Computed values

Cs3Au3P2 (space group No. 63) by HSE -> calculated bandgap energy 1.78 eV
ferroelectric sodium nitrite by HSE -> calculated bandgap energy 4.40 eV [experimental value: optical gap 3.14 eV (single crystal, 298 K, approximate, optical absorption edge)]
TbFeSi2 (space group Cmcm) by GGA-PBE (remark: 4f levels left out) -> calculated bandgap energy 0.00 eV
W3OsC3 (space group No. 156) by r2SCAN+rVV10 -> calculated bandgap energy 0.00 eV